Simulation summary

Q: What does r2SCAN meta-GGA give for the Y-Zr pair (Y_Al–Zr_Al) in α-Al2O3 (charge +1) (remark: such values missed their lab check, which had only other elements)?
A: The initial-state Al 2p binding-energy shift from the perfect crystal (mean over 2 atoms 2.9 Å from the defect's centre) is 0.34 eV and the initial-state Al 2p binding-energy shift from the perfect crystal (mean over 3 atoms 3.0 Å from the defect's centre) is 0.44 eV.

Task: estimate the r2SCAN meta-GGA result for the N-vacancy pair (N_O–V_O) in rhombohedral LaAlO3 (charge +1) (remark: such values missed their lab check, which had only other elements).
Answer: initial-state Al 2p binding-energy shift from the perfect crystal (one atom 1.5 Å from the defect's centre) -0.26 eV, initial-state La 3d binding-energy shift from the perfect crystal (one atom 2.3 Å from the defect's centre, the lower in value of 2 sorts there) -0.22 eV, initial-state La 3d binding-energy shift from the perfect crystal (one atom 2.3 Å from the defect's centre, the higher in value of 2 sorts there) 0.01 eV, initial-state Al 2p binding-energy shift from the perfect crystal (one atom 3.0 Å from the defect's centre) -0.13 eV, initial-state Al 2p binding-energy shift from the perfect crystal (one atom 3.1 Å from the defect's centre) 0.22 eV and initial-state La 3d binding-energy shift from the perfect crystal (one atom 3.5 Å from the defect's centre) 0.10 eV